| formula | symmetry | system | theory | ΔV/V [%] |
|---|---|---|---|---|
| rhombohedral InAl<sub>2</sub>BP<sub>4</sub> | R3m, no. 160 | under 16 GPa | PBEsol | -13.51 |
| trigonal MgCdZnO<sub>3</sub> | P3m1, no. 156 | under 10 GPa | r2SCAN | -6.825 |
| rhombohedral magnesium telluride (MgTe) | R3m, no. 160 | under 1 GPa | r2SCAN | -2.571 |
| tetragonal Cs<sub>2</sub>TeCl<sub>4</sub>I<sub>2</sub> | I4/mmm, no. 139 | under 1.5 GPa | r2SCAN | -9.172 |
| InP | I4/m | at 2 GPa | PBEsol | -3.635 |
| MgHfN2 | R-3m | at 7.5 GPa | r2SCAN | -3.411 |
| tetragonal HfZr<sub>2</sub>PbO<sub>8</sub> | I-42m, no. 121 | under 7.5 GPa | r2SCAN | -3.709 |
| rhombohedral CB<sub>4</sub>Cl<sub>6</sub>O | R3m, no. 160 | under 4.5 GPa | r2SCAN+D3(BJ) | -18.87 |